Computed values

1. Ce1 Cs4 La3 S8 (R-3m): r2SCAN+rVV10 mean Bader atomic volume of cesium 37.6 Å^3, mean Bader atomic volume of lanthanum 21.7 Å^3, mean Bader atomic volume of cerium 21.0 Å^3, mean Bader atomic volume of sulfur 34.7 Å^3
2. La5 Pt3 (P6₃/mcm): r2SCAN meta-GGA mean Bader atomic volume of lanthanum 25.2 Å^3, mean Bader atomic volume of platinum 32.6 Å^3
3. LiSmCu2P2 (P-3m1): r2SCAN meta-GGA mean Bader atomic volume of lithium 3.1 Å^3, mean Bader atomic volume of samarium 17.6 Å^3, mean Bader atomic volume of copper 13.7 Å^3, mean Bader atomic volume of phosphorus 21.9 Å^3
4. Nb2 Sn1 Ti1 (Ama2): r2SCAN meta-GGA mean Bader atomic volume of titanium 12.1 Å^3, mean Bader atomic volume of niobium 18.7 Å^3, mean Bader atomic volume of tin 24.2 Å^3
5. La6Ir2Te3Se (C2/m): r2SCAN+rVV10 mean Bader atomic volume of lanthanum 23.3 Å^3, mean Bader atomic volume of iridium 34.3 Å^3, mean Bader atomic volume of tellurium 42.2 Å^3, mean Bader atomic volume of selenium 33.8 Å^3
6. C18H16O5 (Cc): r2SCAN+rVV10 mean Bader atomic volume of carbon 9.4 Å^3, mean Bader atomic volume of hydrogen 6.4 Å^3, mean Bader atomic volume of oxygen 15.6 Å^3
7. Na2 Se4 Tb1 Tm1 (P2/m): r2SCAN+rVV10 mean Bader atomic volume of sodium 9.4 Å^3, mean Bader atomic volume of terbium 16.6 Å^3, mean Bader atomic volume of thulium 15.1 Å^3, mean Bader atomic volume of selenium 37.0 Å^3
8. Ga3 Mn1 Pt12 (P4/mmm): r2SCAN meta-GGA mean Bader atomic volume of manganese 9.5 Å^3, mean Bader atomic volume of platinum 16.6 Å^3, mean Bader atomic volume of gallium 10.2 Å^3